DFT results

Calculations on vacant O site near the boundary between non-crystalline Al<sub>2</sub>O<sub>3</sub> and non-crystalline InGaZnO<sub>4</sub> (2.0 Å into the a-Al<sub>2</sub>O<sub>3</sub> from interface 1) with HISS (remark: one site in one model; one charge is only metastable; a lower structure may be missing; the same calculation in HSE06 missed its lab check) yield a defect level (+2/+1) above E<sub>V</sub> of a-InGaZnO<sub>4</sub> of 4.22 eV and a defect level (+2/0) above E<sub>V</sub> of a-InGaZnO<sub>4</sub> of 3.57 eV.
Calculations on H-decorated O vacancy near the interface of amorphous SiO<sub>2</sub> on amorphous InGaZnO<sub>4</sub> (interface model 2) (1.7 Å into the a-SiO<sub>2</sub> from interface 1) with HSE (remark: one site in one model; the passivant doesn't stay bonded at the defect; includes a wider rearrangement of the stack; an unsure charge correction; its depth differs with its charge; this method missed its lab check) yield a defect level (+3/-1) above E<sub>V</sub> of a-InGaZnO<sub>4</sub> of 2.54 eV.
With HSE, we obtain for near-interfacial H_i defect in an a-HfO<sub>2</sub>/a-InGaZnO<sub>4</sub> stack (1.0 Å inside a-InGaZnO<sub>4</sub> from interface 2, coordinated by 1 O (q = +1) or by 1 Hf and 1 In (q = -1)) (remark: one site in one model; one charge is only metastable; includes a wider rearrangement of the stack; this method missed its lab check) a defect level (+1/-1) above E<sub>V</sub> of a-InGaZnO<sub>4</sub> of 3.97 eV, a (+1/-1) charge transition level below the CBM of amorphous InGaZnO<sub>4</sub> of -1.35 eV, a defect level (+1/-1) above E<sub>V</sub> of a-HfO<sub>2</sub> of 3.44 eV and a (+1/-1) charge transition level below the CBM of amorphous HfO<sub>2</sub> of 2.12 eV.